Simulation summary

1. α-cristobalite SiO2(101) with 4.9 single silanols per nm², gain peak (mostly the B-O stretch of OH bonded to B) in the infrared difference spectrum (after less before, reacting groups only, field normal to the surface, 20 cm-1 line width) of the step B-O-H* + Hf(NMe2)4 → B-O-Hf(NMe2)3* + HNMe2 (earlier: BCl3 binds at O-H and loses Cl as HCl, then H2O replaces the grafted group's Cl with OH, releasing HCl (twice)), 1.6 nm² cell: r2SCAN+rVV10 (remark: such values missed their lab check in r2SCAN+rVV10; the product may have lower forms) harmonic wavenumber 1313 cm-1